Simulation summary

r²SCAN predicts that a neutral missing Ba atom (V_Ba) in BaPd3Ga2 intermetallic (space group P6/mmm) (supercell of 36 atoms) has a density of states within about 0.4 eV of the Fermi level of 0.296 states/eV per atom. PBEsol predicts that Sn5Ge4Si7 (space group Pm) has a shear modulus (Hill average) of 32.89 GPa, a Young's modulus (Hill average) of 84.08 GPa, a Poisson's ratio (Hill average) of 0.278 and a Vickers hardness (empirical estimate) of 4.966 GPa. PBEsol gives a neutral missing Cd atom (V_Cd) (site 1 of 2) in cadmium mercury zinc sulfide Cd2HgZn3S6 (space group P3m1) (supercell of 36 atoms) (remark: doubtful: the moment doesn't fit the electron count, so bands are partly filled on this k-mesh) a net spin moment of the cell of 1.108 μB and a largest spin moment on one atom of 0.165 μB. LDA gives V2WPd12 (space group I4/m) a density of states within about 0.4 eV of the Fermi level of 0.933 states/eV per atom. PBEsol gives a neutral O interstitial in SrCa2Pt (space group Pnma) (32-atom cell, from the pure elements) a formation energy of -5.21 eV. HISS predicts that Al substituting for B in W2B (space group I4/mcm) (1 in 8) has a density of states within about 0.4 eV of the Fermi level of 0.371 states/eV per atom. PBEsol gives neutral Hf on the Al site (Hf_Al) (13-fold site) in HfRh2Al5 intermetallic (space group I4/mmm) (pure-element reservoirs, 40-atom supercell) a formation energy of 0.66 eV. HSE06 predicts that Ge substituting for Cd in wurtzite CdS (space group P63mc) (1 in 18) (remark: doubtful: it includes the strain energy of another functional's geometry) has a substitution energy of 1.95 eV. PBEsol predicts that a neutral missing B atom (V_B) in beryllium boride Be4B (space group P4/nmm) (40-atom supercell, B-rich conditions) has a formation energy of 2.21 eV. HISS predicts that the (001) surface of LaRhIn2 (space group Cmcm) (15.8 Å film) has a density of states within about 0.2 eV of the Fermi level of 0.414 states/eV per atom. r2SCAN+D3(BJ) predicts that ordered KInAs0.75P0.25 (space group P1) has a hole mass (harmonic mean over directions) of 0.816 m_e and an energy of mixing from KInP and KInAs in the C2/m structure of 1.134 meV/atom. vdW-DF-cx gives a neutral O vacancy (site 2 of 4) in Ba2MnAs2O8 (space group P-1) (26-atom cell) a net spin moment of the cell of 10 μB and a largest spin moment on one atom of 4.501 μB. PBEsol predicts that substitutional Pt on the Co site (Pt_Co) in La3Co2Sn7 intermetallic (space group P2/m) (site fraction 1/4) has a substitution energy of -1.01 eV. PET-OMat-S (machine-learned potential) predicts that Zr5GaIn2 intermetallic (space group I4/mcm) has a bulk modulus of 100 GPa. r²SCAN gives Sc3RhGaAl2SnGe (space group Pm) a transverse speed of sound in a polycrystal of 3.514 km/s and an elastic Debye temperature of 439.5 K. r²SCAN predicts that V2Fe3NiZn6 intermetallic (space group I4mm) (remark: doubtful) has a magnetic moment of 0.72 μB per atom. SevenNet-l3i5 (machine-learned potential) predicts that Bi substituting for Si in LaCu2GeSi (space group I4mm) (1 in 5) has a substitution energy of 0.84 eV. PBEsol gives substitutional Cr on the Mn site (Cr_Mn) in MgMnRh2 intermetallic (space group P4/mmm) (site fraction 1/8) a lattice constant a of 4.286 Å, a lattice constant c of 2.987 Å, a mean distance from the doped site to its 8 nearest neighbours of 2.603 Å and a change in volume per atom of 0.092 %. r²SCAN gives the (100) surface plane of hafnium niobium nitride HfNb2N (space group P4/nmm) (9.7-Å-thick slab) a surface energy of 2.41 J/m². HSE06 predicts that neutral Ru on the Sc site (Ru_Sc) (next to 4 Pt and 4 Ru) in Sc3Ru2Pt intermetallic (space group P-3m1) (supercell of 36 atoms) has a density of states within about 0.4 eV of the Fermi level of 0.337 states/eV per atom. r2SCAN+SOC predicts that the (110) surface of NbW2Mo8 (space group C2/m) (8.3 Å film) (remark: doubtful: it includes the strain energy of another functional's geometry) has a surface energy of 3.41 J/m². LDA predicts that neutral Mo on the Al site (Mo_Al) in Ti3MoAl2 intermetallic (space group P-3m1) (pure-element reservoirs, 54-atom supercell) (remark: doubtful: it includes the strain energy of another functional's geometry) has a formation energy of 0.30 eV. HSE06 predicts that the (11-20) surface of CaZnGe (space group P63/mmc) (8.5 Å film) has a calculated band gap of 0.59 eV. r²SCAN predicts that Cd6Hg12Zn3Te19I2 (space group Cm) (near pair) has a lattice constant a of 8.040 Å, a lattice constant b of 14.12 Å, a lattice constant c of 26.41 Å and a shortest distance between the two I atoms of 4.308 Å.